Simulation summary

With PBEsol+D3(BJ), we obtain for CsMg4P2As [P4/mmm] an effective mass of electrons of 0.32 m_0.
Calculations on Cd2GeSiN4 [I-4] with r2SCAN+D3(BJ)-ATM yield an effective mass of electrons of 0.23 m_0.
With TASK, we obtain for Mg6SiO8 [Fm-3m] an effective mass of electrons of 0.43 m_0.
With r2SCAN-L, we obtain for Sc2GaAl3P6 [#157] an effective mass of electrons of 1.28 m_0.
Calculations on Ba3TaNbO8 [#160] with r2SCAN yield an effective mass of electrons of 0.45 m_0.
With AM05, we obtain for Mg4SnS4Te [R3m] an effective mass of electrons of 0.33 m_0.
With HISS, we obtain for Rb4I3BrF4 [#38] an effective mass of electrons of 0.90 m_0.
With mTASK, we obtain for BeZnSeTe [P3m1] an effective mass of electrons of 0.21 m_0.
With rev-vdW-DF2, we obtain for SiAsN [#198] an effective mass of electrons of 0.28 m_0.
Calculations on Mg4ZnO5 [Immm] with r2SCAN yield an effective mass of electrons of 0.36 m_0.
Calculations on Al4PAs2Sb [#160] with SOGGA (remark: doubtful: the gap is so narrow that the bands may be inverted) yield an effective mass of electrons of 0.32 m_0.
Calculations on NaAgTe [#67] with TM yield an effective mass of electrons of 0.40 m_0.
Calculations on B3AlP3Sb [Cm] with r2SCAN yield an effective mass of electrons of 0.32 m_0.
Calculations on Al4NP3 [#156] with PBEsol yield an effective mass of electrons of 0.19 m_0.
With r2SCAN, we obtain for NaInS2 [#160] an effective mass of electrons of 0.53 m_0.
With PBEsol, we obtain for KHBr2 [P63/mmc] an effective mass of electrons of 0.43 m_0.
With TASK, we obtain for Sr6AsP3 [#8] an effective mass of electrons of 0.43 m_0.
With rSCAN, we obtain for Ga3BP4 [#115] an effective mass of electrons of 0.35 m_0.
With HLE17, we obtain for Sr2TeF2 [#139] an effective mass of electrons of 1.55 m_0.
With mTASK, we obtain for SrSi4O9 [#5] an effective mass of electrons of 0.52 m_0.
With BLYP, we obtain for LiTlSSe [#24] an effective mass of electrons of 0.21 m_0.
Calculations on BaLuF5 [#123] with PBEsol yield an effective mass of electrons of 0.65 m_0.
Calculations on Hf2SnGeO8 [#21] with PBEsol yield an effective mass of electrons of 0.46 m_0.
Calculations on Mg2SnGeO6 [#146] with PBEsol yield an effective mass of electrons of 0.31 m_0.